Calculated properties

| Compound | Space group | Functional | Absorptive part of the interband relative permittivity at 0.5 eV | Absorptive part of the interband relative permittivity at 0.75 eV | Absorptive part of the interband relative permittivity at 1 eV | Absorptive part of the interband relative permittivity at 1.25 eV | Absorptive part of the interband relative permittivity at 1.5 eV | Absorptive part of the interband relative permittivity at 2 eV |
|---|---|---|---|---|---|---|---|---|
| tetragonal Al₃AuBa₂Ga₄ | P-4m2 | DFT (r2SCAN) | 57 | 38 | 27 | 20 | 21 | 23 |
| monoclinic Au₂Ga₃Y | C2/m | DFT (r2SCAN) | 77 | 46 | 36 | 30 | 27 | 26 |